Calculated properties

According to r2SCAN+D3(BJ), the (010) GaO surface (No. 71) (thickness t = 7.9 Å) has a calculated direct gap Eg,dir of 2.719 eV.
At the optB88-vdW level, the (100) AgInSe2 surface (No. 33) (thickness t = 14.6 Å) shows a calculated direct gap Eg,dir of 0.671 eV. When bulk AgInSe2 (chalcopyrite, I-42d) is measured, the band gap is 1.24 eV (direct).